Relaxed structures from a DFT study of the reaction CH3* → CH3(g) (desorption of a radical) at a surface As adatom on otherwise clean InAs(111)B-2×2

They can include metastable forms and reference structures, such as a clean host or a free molecule. Learned potentials proposed many of the starting structures, and made any amorphous part.

A slab (As48CH21In36, net moment 1 μB), relaxed in r2SCAN+rVV10 with the first 45 atoms held:
106
Lattice="14.8993 0 0 7.4496 12.9031 0 0 0 27.5" pbc="T T F"
H 3.526 0.086 6
H 5.761 1.204 6
H 13.061 3.011 6
H 10.976 4.388 6
H 13.211 5.505 6
H 5.611 7.312 6
H 18.425 8.689 6
H 5.761 9.806 6
H 13.061 11.613 6
As 4.966 0 6.51
As 12.416 4.301 6.51
As 4.966 8.602 6.51
H 12.416 0 7.4
H 1.242 2.151 7.4
H 8.691 2.151 7.4
H 4.966 4.301 7.4
H 8.691 6.452 7.4
H 16.141 6.452 7.4
H 12.416 8.602 7.4
H 8.691 10.753 7.4
H 16.141 10.753 7.4
In 4.966 0 9.15
In 12.416 0 9.15
In 1.242 2.151 9.15
In 8.691 2.151 9.15
In 4.966 4.301 9.15
In 12.416 4.301 9.15
In 8.691 6.452 9.15
In 16.141 6.452 9.15
In 4.966 8.602 9.15
In 12.416 8.602 9.15
In 8.691 10.753 9.15
In 16.141 10.753 9.15
As 0 0 10.028
As 7.45 0 10.028
As 3.725 2.151 10.028
As 11.175 2.151 10.028
As 7.45 4.301 10.028
As 14.899 4.301 10.028
As 3.725 6.452 10.028
As 11.175 6.452 10.028
As 7.45 8.602 10.028
As 14.899 8.602 10.028
As 11.175 10.753 10.028
As 18.624 10.753 10.028
In 14.793 0.012 12.632
In 7.389 4.304 12.635
In 14.817 8.61 12.621
In 11.245 10.717 12.65
In 7.432 0.005 12.701
In 11.229 2.125 12.665
In 3.779 2.201 12.652
In 14.881 4.297 12.706
In 3.808 6.393 12.662
In 11.223 6.472 12.665
In 7.425 8.601 12.704
In 18.697 10.79 12.651
As 2.464 0.003 13.174
As 17.384 8.591 13.174
As 9.923 4.294 13.327
As 6.213 2.158 13.636
As 2.488 4.301 13.607
As 13.673 6.463 13.628
As 9.945 8.61 13.557
As 17.397 12.893 13.565
As 13.659 2.159 13.692
As 6.239 6.443 13.689
As 6.223 10.756 13.667
As 13.675 10.754 13.656
In 17.383 8.57 15.707
In 9.901 12.895 15.708
In 9.878 4.209 15.894
In 10.148 8.616 16.228
In 6.069 2.296 16.31
In 2.696 4.294 16.301
In 13.556 6.644 16.286
In 13.543 10.56 16.328
In 20.994 10.934 16.344
In 17.576 12.848 16.251
In 13.543 1.972 16.384
In 6.108 6.269 16.38
As 1.302 2.035 16.895
As 8.665 2.089 16.867
As 12.308 4.347 16.935
As 8.784 6.395 16.911
As 16.2 6.544 16.88
As 19.729 8.597 16.898
As 16.198 10.603 16.866
As 8.745 10.851 16.877
As 12.255 12.88 16.873
As 4.956 4.271 17.608
As 12.388 8.592 17.58
As 19.815 12.889 17.603
As 16.651 7.339 19.15
As 16.647 9.833 19.142
As 9.207 11.634 19.147
As 11.366 12.878 19.147
As 1.763 1.228 19.159
As 11.665 4.825 19.246
As 9.516 6.117 19.228
As 18.806 8.593 19.163
As 9.512 3.679 19.481
C 9.449 3.583 21.465
H 9.907 2.643 21.768
H 8.402 3.602 21.764
H 9.98 4.419 21.916

A slab (As48CH21In36, net moment 1 μB), relaxed in r2SCAN+rVV10 with the first 45 atoms held:
106
Lattice="14.8993 0 0 7.4496 12.9031 0 0 0 27.5" pbc="T T F"
H 3.526 0.086 6
H 5.761 1.204 6
H 13.061 3.011 6
H 10.976 4.388 6
H 13.211 5.505 6
H 5.611 7.312 6
H 18.425 8.689 6
H 5.761 9.806 6
H 13.061 11.613 6
As 4.966 0 6.51
As 12.416 4.301 6.51
As 4.966 8.602 6.51
H 12.416 0 7.4
H 1.242 2.151 7.4
H 8.691 2.151 7.4
H 4.966 4.301 7.4
H 8.691 6.452 7.4
H 16.141 6.452 7.4
H 12.416 8.602 7.4
H 8.691 10.753 7.4
H 16.141 10.753 7.4
In 4.966 0 9.15
In 12.416 0 9.15
In 1.242 2.151 9.15
In 8.691 2.151 9.15
In 4.966 4.301 9.15
In 12.416 4.301 9.15
In 8.691 6.452 9.15
In 16.141 6.452 9.15
In 4.966 8.602 9.15
In 12.416 8.602 9.15
In 8.691 10.753 9.15
In 16.141 10.753 9.15
As 0 0 10.028
As 7.45 0 10.028
As 3.725 2.151 10.028
As 11.175 2.151 10.028
As 7.45 4.301 10.028
As 14.899 4.301 10.028
As 3.725 6.452 10.028
As 11.175 6.452 10.028
As 7.45 8.602 10.028
As 14.899 8.602 10.028
As 11.175 10.753 10.028
As 18.624 10.753 10.028
In 14.794 0.012 12.632
In 7.389 4.305 12.634
In 14.816 8.612 12.621
In 11.245 10.717 12.65
In 7.432 0.004 12.701
In 11.229 2.124 12.665
In 3.779 2.201 12.653
In 14.881 4.297 12.706
In 3.808 6.393 12.662
In 11.223 6.472 12.665
In 7.426 8.602 12.705
In 18.697 10.789 12.651
As 2.465 0.003 13.174
As 17.384 8.591 13.174
As 9.923 4.294 13.323
As 6.214 2.158 13.636
As 2.489 4.301 13.607
As 13.674 6.463 13.628
As 9.945 8.61 13.558
As 17.396 12.894 13.566
As 13.659 2.159 13.691
As 6.239 6.443 13.689
As 6.223 10.757 13.668
As 13.675 10.754 13.658
In 17.382 8.572 15.707
In 9.904 12.894 15.707
In 9.876 4.204 15.89
In 10.148 8.616 16.229
In 6.069 2.299 16.309
In 2.695 4.295 16.3
In 13.555 6.644 16.286
In 13.544 10.559 16.33
In 20.996 10.934 16.344
In 17.578 12.851 16.254
In 13.546 1.97 16.384
In 6.106 6.27 16.38
As 1.305 2.034 16.895
As 8.665 2.09 16.878
As 12.308 4.346 16.93
As 8.783 6.393 16.906
As 16.2 6.545 16.88
As 19.728 8.598 16.899
As 16.198 10.604 16.867
As 8.746 10.852 16.878
As 12.256 12.88 16.874
As 4.955 4.273 17.608
As 12.388 8.59 17.581
As 19.818 12.889 17.605
As 16.646 9.832 19.143
As 9.209 11.635 19.149
As 11.367 12.88 19.149
As 1.765 1.228 19.16
As 11.66 4.817 19.241
As 9.507 6.101 19.224
As 16.651 7.338 19.15
As 18.806 8.592 19.163
As 9.51 3.66 19.452
C 9.427 3.526 21.433
H 9.92 2.6 21.724
H 8.378 3.498 21.721
H 9.921 4.374 21.903
